DFT results

r2SCAN gives YMg5Ir2 in Immm a 4d-projected local density of states at the Fermi level per eV per yttrium atom of 0.59 and a 5d-projected local density of states at the Fermi level per eV per iridium atom of 0.31.

r2SCAN predicts that Zr2V4Al3N3 in C2/c has a 4d-projected local density of states at the Fermi level per eV per zirconium atom of 0.46, a 3d-projected local density of states at the Fermi level per eV per vanadium atom of 1.07, a 3p-projected local density of states at the Fermi level per eV per aluminum atom of 0.10 and a 2p-projected local density of states at the Fermi level per eV per nitrogen atom of 0.087.

r2SCAN gives the Sr-Ag-Al compound Sr₂Ag₆Al₃ in R3̄c a 4d-projected local density of states at the Fermi level per eV per strontium atom of 0.46, a 4d-projected local density of states at the Fermi level per eV per silver atom of 0.035 and a 3p-projected local density of states at the Fermi level per eV per aluminum atom of 0.46.

r2SCAN predicts that lanthanum gold silicide (LaAuSi₃) in I4mm has a 5d-projected local density of states at the Fermi level per eV per lanthanum atom of 0.37, a 4f-projected local density of states at the Fermi level per eV per lanthanum atom of 0.11, a 5d-projected local density of states at the Fermi level per eV per gold atom of 0.069 and a 3p-projected local density of states at the Fermi level per eV per silicon atom of 0.19.

r²SCAN+rVV10 gives calcium lanthanum hafnium arsenide (CaLa₂HfAs₄) in P2/m a 3d-projected local density of states at the Fermi level per eV per calcium atom of 0.037, a 5d-projected local density of states at the Fermi level per eV per lanthanum atom of 0.12, a 4f-projected local density of states at the Fermi level per eV per lanthanum atom of 0.032, a 5d-projected local density of states at the Fermi level per eV per hafnium atom of 0.16, a 4s-projected local density of states at the Fermi level per eV per arsenic atom of 0.001 and a 4p-projected local density of states at the Fermi level per eV per arsenic atom of 0.11.

r2SCAN gives the Ca-Pt-In compound Ca₂PtIn₃ in P6₃/mmc a 3d-projected local density of states at the Fermi level per eV per calcium atom of 0.24, a 5d-projected local density of states at the Fermi level per eV per platinum atom of 0.18, a 5s-projected local density of states at the Fermi level per eV per indium atom of 0.041 and a 5p-projected local density of states at the Fermi level per eV per indium atom of 0.30.

r2SCAN gives Fe3NiSi in P213 a 3d-projected local density of states at the Fermi level per eV per iron atom of 0.78, a 3d-projected local density of states at the Fermi level per eV per nickel atom of 0.63 and a 3p-projected local density of states at the Fermi level per eV per silicon atom of 0.26.

r2SCAN predicts that FeSiP₆ in C2/m has a 3d-projected local density of states at the Fermi level per eV per iron atom of 0.046, a 3p-projected local density of states at the Fermi level per eV per silicon atom of 0.001 and a 3p-projected local density of states at the Fermi level per eV per phosphorus atom of 0.017.

r2SCAN gives the Zr-Al compound Zr₅Al₃ in I4/mcm a 4d-projected local density of states at the Fermi level per eV per zirconium atom of 0.83 and a 3p-projected local density of states at the Fermi level per eV per aluminum atom of 0.17.

r2SCAN predicts that the Rh-Ag-Ga compound Rh₅AgGa₄ in P4/mmm has a 4d-projected local density of states at the Fermi level per eV per rhodium atom of 0.41, a 4d-projected local density of states at the Fermi level per eV per silver atom of 0.099, a 4s-projected local density of states at the Fermi level per eV per gallium atom of 0.012 and a 4p-projected local density of states at the Fermi level per eV per gallium atom of 0.084.

r2SCAN gives Nb2BP in P63/mmc a 4d-projected local density of states at the Fermi level per eV per niobium atom of 0.42, a 2p-projected local density of states at the Fermi level per eV per boron atom of 0.092 and a 3p-projected local density of states at the Fermi level per eV per phosphorus atom of 0.11.

r2SCAN predicts that the Mn-Pt-Au-Zn compound MnPtAuZn in P4mm has a 3d-projected local density of states at the Fermi level per eV per manganese atom of 0.23, a 5d-projected local density of states at the Fermi level per eV per platinum atom of 0.15, a 5d-projected local density of states at the Fermi level per eV per gold atom of 0.092 and a 3d-projected local density of states at the Fermi level per eV per zinc atom of 0.005.